hexagonal CdZnS₂ (P6₃mc, #186)
functional: PBEsol
remark: doubtful
mean electronic relative permittivity: 6.238
long-wavelength refractive index (mean over directions): 2.498

tetragonal MgSiSb₂ (I4̄2d, #122)
functional: PBEsol
remark: doubtful
mean electronic relative permittivity: 13.33
long-wavelength refractive index (mean over directions): 3.651